First-principles data

monoclinic HfAu2Ba2S5 (space group C2/m) by r2SCAN+rVV10 (remark: doubtful: this method may have relaxed the cell to another structure than the given one) -> formation energy -1.54 eV/atom
MgLa2SnO6 (space group R-3) by LDA -> formation energy -3.21 eV/atom
tetragonal Ag2LiSbSe4 (space group P-42m) by r2SCAN -> formation energy -0.28 eV/atom
tetragonal In3Cr4Hf (space group P4/mmm) by PET-OMat-S (machine-learned potential) -> formation energy 0.32 eV/atom